Calculated properties

B1 F5 Na2 in I4₁/amd / PET-MAD-S 1.6 (machine-learned potential) / V/N: 13.2 Å³ per atom
Al2 Hf1 Si1 in I4/mmm / DFT-PBEsol / ρ: 6.721 g/cc / average nearest-neighbor distance: 2.691 Å / length of lattice vector a: 3.806 Å / unit-cell parameter c: 8.887 Å / average Hf-site bond length (12 nearest neighbors): 2.847 Å
Ca2 La1 S3 in P3̄m1 / DFT-PBEsol / density of electronic states g(E) within roughly 0.2 eV on either side of the Fermi level: 0.266 states/eV per atom / Hill shear modulus: 42.14 GPa / E_VRH: 105.0 GPa / elastic constant C11: 120.7 GPa / elastic constant C12: 35.72 GPa / elastic constant C13: 49.18 GPa
Ir1 Pt3 Rh4 in R3̄m / DFT-r2SCAN / length of lattice vector a: 5.460 Å / unit-cell parameter c: 13.36 Å / ρ: 17.18 g/cc / average nearest-neighbor distance: 2.727 Å / shortest center-to-vertex distance in the Rh coordination polyhedron: 2.727 Å / maximum distance from Rh to its first-shell neighbors: 2.730 Å
B3 Ga1 P2 Sb2 in Cmm2 / DFT-PBEsol / θ_D from elastic constants: 488.1 K
O1 Sn4 in Pm3̄m / DFT-PBEsol / B_0: 66 GPa
Al1 Ga1 N4 Sc2 in P4/mmm, pressure: 5 GPa / DFT-PBEsol / theoretical minimum direct band gap: 0.675 eV
N4 Zr3 in R3̄m, -0.8% isotropic strain within the (0001) plane / GW (G₀W₀@HSE06) / theoretical band gap E_g: 1.63 eV; vs expt.: unstrained N4 Zr3 (cubic Th3P4 type, I-43d): band gap 1.6 eV (direct; spectroscopy combined with theory, soft X-ray spectroscopy)